When a free-standing HfO$_{2}$ slab (parent phase: polar orthorhombic Pca21, orientation: (100), cation layers: 6) (polar axis c, 1×2 cell, bare, doped with 1 Ta for Hf and 1 N for O per 51 Å² cell, dopants in the middle layers) is calculated with PBEsol on r2SCAN+rVV10 geometries (remark: not checked against measurements; the doped film is only metastable), the solution energy (taking up monoclinic TaON and giving off monoclinic HfO2) is 0.580 eV per Ta and the magnitude of the change on doping in the vacuum-level step is 0.05 eV.
When a free-standing (101) film of 6 cation layers cut from tetragonal (P42/nmc) Hf0.5Zr0.5O2 (indexed on a 3.6 × 3.6 × 5.2 Å cell, Hf and Zr in alternate planes, bare, doped with 1 Ta for Hf and 1 N for O per 45 Å² cell, dopants in the middle layers) is calculated with r2SCAN on r2SCAN+rVV10 geometries (remark: not checked against measurements; the doped film is only metastable), the solution energy (taking up monoclinic TaON and giving off monoclinic HfO2) is 0.545 eV per Ta and the magnitude of the change on doping in the vacuum-level step is 0.01 eV.